Calculated properties

Within harmonic transition-state theory on RPBE//rev-vdW-DF2, bond cleavage in N₂H₄* yielding NH₂NH* and H* on the (111) facet of Rh after preadsorption of 1.9 C5H4Et per nm² (1.57 nm² cell) (remark: any barrier to entering the layer is left out) is found to have a log10 of the reaction probability per collision from the gas (300 °C, if the layer doesn't block it) of -7.6.
Argon trapped by the nitrogen vacancy in WN [Pm3̄m] (Ar next to 4 W and 8 N, including the vacancy's formation, Ar taken from Ar gas, removed N referred to the pure element) was studied in PBEsol on rescaled r2SCAN geometries (remark: not checked against measurements), where its solution energy (without zero-point energy) equals 8.49 eV and its solution energy (with zero-point energy from r2SCAN) equals 8.54 eV.
Within optB88-vdW//rev-vdW-DF2, the reaction Mo(NH)(PF3)* → MoN(PF3)* + H* on Mo/N-terminated β-Mo2N(001) (remark: this method puts whole depositions too far uphill; a ligand is bound by another atom than usual) is found to have a reaction energy (each species adsorbed separately) of 0.23 eV.
Within RPBE at r2SCAN's lattice, a beryllium substitutional on aluminum next to a hafnium substitutional on aluminum in AlN (charge +1, C1 symmetry, atom: the defect's Be, with 3 N as neighbours) is found to have a single-atom (Einstein) wavenumber (stiffest axis, with all other atoms held) of 686 cm-1.
Within GGA-PBEsol, the band of the antisymmetric deformation of CH3 bonded to Zn (2 modes per cell) at the reacting site after the step Zn(CH3)2(g) + H* → ZnCH3* + CH4(g) (at a surface P atom; with one H on each dimer) on In₀.₅Ga₀.₅P(001)-(2×2):H (1.3 nm² cell) (remark: not checked against measurements; the product may have lower forms) is found to have an infrared intensity (per cell, field normal to the surface) of 0.1 km/mol.
Within LAK on r2SCAN geometries, a Ga atom (bonded to 4 O; 3.81 Å from the defect) at interstitial H (charge -1; as a hydroxyl; nearest metals Ga at 2.4 Å, Ga at 2.4 Å, Ga at 2.6 Å, Ga at 2.9 Å and Ga at 3.0 Å) in a-Ga-Zn-O (cation ratio Ga:Zn = 2:1) (remark: such values missed their lab check; a learned potential made the glass; metals trap two of the electrons; includes a lasting rearrangement of the glass) is found to have a quadrupole coupling C_Q of ⁷¹Ga of 19.6 MHz.
Within HSE06 on r2SCAN+rVV10 geometries, tetragonal (P42/nmc) HfO2 with Be on 3.12% of the cation sites and compensating vacancies on 1.56% of the O sites (clamped to the polar phase's (111) plane at +2% biaxial strain, in its own lowest orientation, one quasi-random Hf31BeO63 cell) (remark: the same calculation in r2SCAN+rVV10 missed its lab check; the tetragonal cell is distorted, and is tetragonal only on average) is found to have an energy relative to the polar Pca21 film of 13.5 meV per formula unit.
the product adduct in the gas-phase ligand-exchange reaction of RhCl₃ with SiH₂I₂ to give RhCl₂I and SiH₂ClI (singlet) was studied in r2SCAN-D4//ωB97X-D3(BJ) (remark: not checked against measurements; a ground state's spin is unsure), where its enthalpy at 298 K relative to the separated reactants equals -172.1 kJ/mol.
The reaction HBr(g) → Br(surface) + 1/2 H2(g) on initially clean W(110) after adsorption of 7.1 Br atoms per nm² (0.85 nm² cell) was studied in RPBE//r2SCAN+rVV10 (remark: r2SCAN+rVV10 missed its lab check), where its mean reaction energy (from zero up to this coverage) equals -1.42 eV.
the surface reaction MoCl₄_ads + Si_ads → MoCl₃_ads + SiCl_ads on Si-terminated Mo₅Si₃(110) was studied in harmonic transition-state theory on RPBE//rev-vdW-DF2 (remark: a bond is so stretched that an adsorbate may be little more than its pieces; the barrier may be far too high, as the path may not begin at the reactant's lowest pose; the path may not begin at the reactant's pose), where its log10 of the forward rate constant in s⁻¹ (200 °C, per site at unit coverages) equals 5.5, its log10 of the forward rate constant in s⁻¹ (300 °C, per site at unit coverages) equals 6.9 and its log10 of the forward rate constant in s⁻¹ (400 °C, per site at unit coverages) equals 7.9.
interstitial O near the interface of amorphous HfO2 on amorphous InGaZn4O7 (0.5 Å into the amorphous InGaZn4O7 from interface 1, bonded to 2 O at charge +2, bonded to 2 Hf + 1 Zn at charge -2) was studied in HSE (remark: one site in one model; includes a wider rearrangement of the stack; the defect moves or rebonds away from this site; this method missed its lab check), where its effective correlation energy U (charge -1) equals -0.49 eV.
Within rev-vdW-DF2, ClF3 adsorbed on bare Ni(111) (coverage 1.20 per nm², reacted: split into Cl (on Ni) and 3 × F (on Ni), 3 Cl-F bonds opened) is found to have a shortest bond from adsorbate Cl to surface Ni of 2.27 Å.
Within harmonic transition-state theory on optB88-vdW//rev-vdW-DF2, the reaction Ni(CH2CHCH2)(Cp)* → Ni(CH2CHCH2)* + (Cp)* on Al/Ni-terminated NiAl(110) precovered with 12.8 Al per nm² (0.94 nm² cell) (remark: the same calculation in rev-vdW-DF2 missed its lab check on clean surfaces' barriers; the barrier may be far too high, as the path may not begin at the reactant's lowest pose; the saddle has no imaginary mode on a rigid slab; DFT didn't follow the whole path) is found to have a log10 of the reaction probability per collision from the gas (300 °C) of 0.0.
Within ωB97M-V//ωB97X-D3(BJ), the gas-phase proton-transfer reaction Ga(C₂H₅)₃ + HBr → Ga(C₂H₅)₂Br + C₂H₆ is found to have a reaction enthalpy at 298 K of -169.4 kJ/mol, a Gibbs energy of reaction at 100 °C and 1 bar of -170.4 kJ/mol, a Gibbs energy of reaction at 200 °C and 1 bar of -170.9 kJ/mol, a Gibbs energy of reaction at 300 °C and 1 bar of -171.3 kJ/mol and a Gibbs energy of reaction at 400 °C and 1 bar of -171.5 kJ/mol.
An aluminum substitutional on hafnium next to a lanthanum substitutional on zirconium in ordered Hf₀.₅Zr₀.₅O₂ [Pc] (polar orthorhombic phase, Hf and Zr in alternate (001) planes, charge -1, spin 1/2, about C1 symmetry, nucleus: O with 1 Al at 1.87 Å, 1 O at 2.11 Å, 1 Zr at 2.14 Å and 1 La at 2.50 Å, with the most spin) was studied in HSE (remark: this charge is never the stable one), where its principal ¹⁷O hyperfine value (smallest in size) equals 18.8 MHz, its principal ¹⁷O hyperfine value (middle in size) equals 20.7 MHz, its principal ¹⁷O hyperfine value (largest in size) equals -217 MHz and its core-polarization part of the isotropic ¹⁷O hyperfine coupling equals 68.1 MHz.
Within ωB97X-D3(BJ), the transition state of the gas-phase protolysis TiF4 + CH3C(O)OH → Ti(CH3C(O)O)F3 + HF (singlet path) is found to have a magnitude of the imaginary frequency of 140 cm-1 and a total Hirshfeld charge on the first reactant's atoms of -0.06 e.
An In atom (bonded to 6 O; 3.88 Å from the defect) at interstitial H (charge -1; as a hydroxyl; nearest metals In at 2.6 Å, In at 2.7 Å, In at 2.8 Å, In at 2.8 Å and In at 2.9 Å) in amorphous In₂O₃ was studied in HSE06 on r2SCAN geometries (remark: such values missed their lab check, which had only other elements; a learned potential made the glass; metals trap two of the electrons, and in HSE06 such forms are almost never as stable as charge +1; includes a lasting rearrangement of the glass), where its quadrupole coupling C_Q of ¹¹⁵In equals 104 MHz.
Within r²SCAN, an O atom (bonded to 2 Ga and 1 Zn; 2.57 Å from the defect) at an O vacancy holding one H (charge +1; as H on metal; the missing O was bonded to 1 Ga and 3 Zn; nearest metals Zn at 1.9 Å, Zn at 1.9 Å, Ga at 2.0 Å, Zn at 2.4 Å and Zn at 3.7 Å) in a-Ga-Zn-O (cation ratio Ga:Zn = 1:1) (remark: such values missed their lab check; a learned potential made the glass) is found to have a quadrupole coupling C_Q of ¹⁷O of 4.91 MHz and a field-gradient asymmetry η of 0.42.
Within r²SCAN, an In atom (bonded to 6 O at 2.12 to 2.35 Å) in a-In–Ga–Zn–O with cation ratio In:Ga:Zn = 2:1:2 (defect-free, quenched sample 6) (remark: such values missed their lab check, which had only other elements; a learned potential made the glass) is found to have a quadrupole coupling C_Q of ¹¹⁵In of 93 MHz and a field-gradient asymmetry η of 0.48.
Within ωB97M-V/SMD//B3LYP-D4, the first intermediate in the aqueous cleavage of the Zr-O bond of Zr(OH)3-OZr(OH)3 (a cluster model of ZrO2) by two HF (3 further explicit waters, etchant at 1 mol/L, its parts already together, a path on which the metal first binds the new group; at this point: with the bond whole and a new group other than water on the metal) is found to have a Zr-O Wiberg bond order (bond to the leaving group) of 0.89.
An O atom (bonded to C and Hf, and to Cu of the surface; one of 2 alike) of intact adsorbed Hf(OtBu)4 on clean Cu(111) surface (coverage 0.67 per nm²) was studied in RPBE ΔSCF on r2SCAN+rVV10 geometries (remark: not checked against measurements), where its core-level O 1s binding-energy shift (relative to O bonded to C and Hf in gaseous Hf(OtBu)4, after adding the adsorbate-free surface's work function) equals -0.80 eV.
Within r2SCAN molecular dynamics, one impact of a neutral 15 eV Ar atom on GaN(0001) surface with Cl at three-quarter coverage with respect to the top Ga layer (incident along the normal, on a line that passes 1.42 Å from Cl 1.8 Å above the top and 0.16 Å from Ga 0.1 Å below the top, slab at 0 K, at the moment of the greatest force on the projectile) (remark: one trajectory, not a mean) is found to have a force on the projectile of 11.4 eV/Å, a distance from the projectile to the nearest Cl atom of 2.04 Å, a depth of the projectile (below the host's highest atom, negative above it) of -2.93 Å and a kinetic energy of the projectile of 8.54 eV.
Substitutional Bi on the As site at the As-core vacancy-type Frank partial in GaAs [F4̄3m] (Burgers vector 1/3⟨111⟩, line along ⟨110⟩, fault plane (111), lowest core structure found, one defect per 16.0 Å of line) was studied in r²SCAN (remark: not checked against measurements), where its transition level above the bulk valence band (+2/0, at the core) equals 0.36 eV.
Mn on Ti's site in anatase TiO2 [I41/amd] (net spin 3 μB at charge 0 and 4 μB at charge -1) was studied in HISS (remark: such values missed their lab check), where its vertical emission energy if radiative (electron capture at charge 0) equals 0.69 eV and its vertical photoionization energy (electron release from charge -1) equals 3.22 eV.